Calculated properties

SiGe (F-43m) with Cd on 6.25% of the Ge sites (1.5×10²¹ cm⁻³), ordered alloy, periodic array of neutral dopants, at the undoped r2SCAN lattice by r²SCAN (remark: not checked against measurements) → change in the Fermi level's distance below the VBM on including SOC (rigid bands of the undoped host holding as many holes) 0.057 eV
MgZnO2 (Pmc21) with W on 3.12% of the Mg sites (6.6×10²⁰ cm⁻³), ordered alloy, periodic array of neutral dopants, at the undoped r2SCAN lattice, site symmetry m by r²SCAN (remark: not checked against measurements; another form is close in energy, and other methods may prefer it) → change in the Fermi level's height above the CBM on including SOC (rigid bands of the undoped host filled with as many electrons) 0.000 eV
α-Ga$_2$O$_3$ (R-3c) with Ce at 3.12% of the Ga positions and a dopant density of 1.3 × 10²¹ /cm³, periodically doped with neutral impurities, r2SCAN cell parameters from before doping by r²SCAN (remark: not checked against measurements; dopant states pin the Fermi level, so the carrier count is an estimate) → change in the Fermi level's height above the CBM on including SOC (rigid bands of the undoped host filled with as many electrons) 0.000 eV
crystalline InAlP$_2$ (P-4m2) with 3.4×10²⁰ cm⁻³ of Cd impurities at 3.12% Al-site occupancy, ordered alloy, neutral dopants in a periodic supercell, undoped r2SCAN lattice parameters by r²SCAN (remark: not checked against measurements) → change in the Fermi level's distance below the VBM on including SOC (rigid bands of the undoped host holding as many holes) 0.024 eV